Simulation summary

compound, case, method, remark, "In 3d ΔBE due to the defect (initial state, single atom, r = 2.9 Å from the defect centre) [eV]", "O 1s ΔBE due to the defect (initial state, single atom, r = 3.3 Å from the defect centre) [eV]", "O 1s ΔBE due to the defect (initial state, single atom, r = 3.4 Å from the defect centre) [eV]", "O 1s ΔBE due to the defect (initial state, single atom, r = 3.9 Å from the defect centre) [eV]", "Si 2p ΔBE due to the defect (initial state, single atom, r = 3.9 Å from the defect centre) [eV]", "O 1s ΔBE due to the defect (initial state, single atom, r = 4.0 Å from the defect centre) [eV]"
model 2 of an amorphous SiO₂ film on amorphous InGaZnO₄, "O vacancy with added 2 Cl (charge 0; 1.9 Å into the amorphous InGaZnO4 from the interface; nearest its centre are Cl at 1.4 Å, Zn at 1.7 Å and Zn at 2.1 Å) in a stack", PBEsol on HSE06 geometries, atoms' shifts narrowly missed their lab check; one small model of the interface; includes a wider rearrangement of the stack, 0.64, 0.08, 0.08, -0.18, -0.04, 0.14